{"compound": "RuSrO4", "space_group": "I4_1/a", "method": "r2SCAN meta-GGA", "Λ at κ_cum/κL = 0.5 (r2SCAN phonon BTE, 300 K) [nm]": 6.0, "r2SCAN BTE 4ph share of heat-carrying phonon scattering at T = 300 K [%]": 10.4, "fraction of bulk lattice thermal conductivity retained at a grain size of 50 nm at 300 K (r2SCAN) [%]": 83}
{"compound": "AlSiS", "space_group": "R-3m", "method": "r²SCAN+rVV10", "Λ at κ_cum/κL = 0.5 (r2SCAN phonon BTE, 300 K) [nm]": 80.7, "r2SCAN BTE 4ph share of heat-carrying phonon scattering at T = 300 K [%]": 6.9}
{"compound": "stillwellite-(Ce) (CeSiBO5)", "method": "r2SCAN meta-GGA", "Λ at κ_cum/κL = 0.5 (r2SCAN phonon BTE, 300 K) [nm]": 50.5, "r2SCAN BTE 4ph share of heat-carrying phonon scattering at T = 300 K [%]": 4.7}
{"compound": "Al3AgAs2Te2", "space_group": "P-4m2", "method": "r²SCAN+rVV10", "Λ at κ_cum/κL = 0.5 (r2SCAN phonon BTE, 300 K) [nm]": 15.3, "r2SCAN BTE 4ph share of heat-carrying phonon scattering at T = 300 K [%]": 20.7}
{"compound": "CrGeSe3", "space_group": "R-3", "method": "r²SCAN+rVV10", "Λ at κ_cum/κL = 0.5 (r2SCAN phonon BTE, 300 K) [nm]": 132.3, "r2SCAN BTE 4ph share of heat-carrying phonon scattering at T = 300 K [%]": 4.0}
{"compound": "ZrGeTe3", "space_group": "Pnma", "method": "r²SCAN+rVV10", "Λ at κ_cum/κL = 0.5 (r2SCAN phonon BTE, 300 K) [nm]": 15.2, "r2SCAN BTE 4ph share of heat-carrying phonon scattering at T = 300 K [%]": 9.6}
{"compound": "ZnRuO4", "space_group": "P2/c", "method": "r2SCAN meta-GGA", "Λ at κ_cum/κL = 0.5 (r2SCAN phonon BTE, 300 K) [nm]": 17.1, "r2SCAN BTE 4ph share of heat-carrying phonon scattering at T = 300 K [%]": 6.7}
{"compound": "betaII-FeLi2SiO4", "method": "r2SCAN meta-GGA", "Λ at κ_cum/κL = 0.5 (r2SCAN phonon BTE, 300 K) [nm]": 62.1, "r2SCAN BTE 4ph share of heat-carrying phonon scattering at T = 300 K [%]": 5.5}
{"compound": "V2MgO5", "space_group": "Cmcm", "method": "r2SCAN meta-GGA", "Λ at κ_cum/κL = 0.5 (r2SCAN phonon BTE, 300 K) [nm]": 28.8, "r2SCAN BTE 4ph share of heat-carrying phonon scattering at T = 300 K [%]": 20.7}
{"compound": "SnHgCu2Se3S", "space_group": "Cm", "method": "r²SCAN+rVV10", "Λ at κ_cum/κL = 0.5 (r2SCAN phonon BTE, 300 K) [nm]": 53.2, "r2SCAN BTE 4ph share of heat-carrying phonon scattering at T = 300 K [%]": 27.5}
{"compound": "trigonal Ga2FeS4", "method": "r²SCAN+rVV10", "Λ at κ_cum/κL = 0.5 (r2SCAN phonon BTE, 300 K) [nm]": 45.6, "r2SCAN BTE 4ph share of heat-carrying phonon scattering at T = 300 K [%]": 7.0}
{"compound": "Cd3HgO4", "space_group": "Pmn2_1", "method": "r2SCAN meta-GGA", "Λ at κ_cum/κL = 0.5 (r2SCAN phonon BTE, 300 K) [nm]": 4.4, "r2SCAN BTE 4ph share of heat-carrying phonon scattering at T = 300 K [%]": 23.1}